Computed values

## a bilayer of boron phosphide on MoSSe (Se-Mo-S from the bottom) in AbA Bc stacking, sites lettered from the bottom, anions in capitals, strained to a common lattice
optB86b-vdW results
remark: not checked against measurements
calculated band gap: 0.84 eV

## t-phase ZrO$_{2}$ (P42/nmc) with 6.25% Ga (cation-site basis) and 1.56% compensating O vacancies (O-site basis), in-plane lattice fixed to the polar phase's (111) plane at +1% biaxial strain, most stable orientation of this phase, one Zr$_{30}$Ga$_{2}$O$_{63}$ special quasirandom structure
DFT-LDA results
remark: not checked against measurements
calculated band gap (counting any defect levels): 3.98 eV

## 6-layer MoS$_{2}$ with the layer registry AbA/BcB/CaC/BcB/CaC/BcB, bottom-up stacking notation, uppercase anions
rev-vdW-DF2 results
remark: not checked against measurements
calculated band gap: 0.92 eV

## polar orthorhombic (Pca21) Hf0.5Zr0.5O2 with Al on 6.25% of the cation sites and H on 3.12% of the anion sites, stress-free, one quasi-random Hf15Zr15Al2O62H2 cell
HSE06 hybrid DFT results
remark: not checked against measurements
calculated band gap (counting any defect levels): 5.54 eV

## polar orthorhombic (Pca21) HfO2 with Sn on 6.25% of the cation sites, clamped to the polar phase's (111) plane at -2% biaxial strain, in its own lowest orientation, one quasi-random Hf30Sn2O64 cell
r2SCAN meta-GGA results
remark: not checked against measurements
calculated band gap (counting any defect levels): 4.56 eV

## P21/c ZrO$_{2}$, lattice-matched to the polar phase's (011) plane under -2% biaxial strain, in its own preferred orientation by energy
DFT-LDA results
remark: not checked against measurements
calculated band gap: 3.86 eV

## B1-phase ZnO with Na occupying 8.33% and Al occupying 8.33% of cation sites, σ = 0, single SQS configuration, Zn$_{40}$Na$_{4}$Al$_{4}$O$_{48}$
HSE06 on r²SCAN+rVV10 geometries results
remark: this method missed its lab check
calculated band gap (counting any defect levels): 3.00 eV

## polar orthorhombic Hf$_{0.5}$Zr$_{0.5}$O$_{2}$ (space group Pca2_1) with 3.12% of the cations replaced by Ba and 6.25% by Ta, σ = 0, single SQS configuration, Zr$_{15}$Hf$_{14}$Ta$_{2}$BaO$_{64}$
HSE06 on r²SCAN+rVV10 geometries results
remark: not checked against measurements
calculated band gap (counting any defect levels): 4.97 eV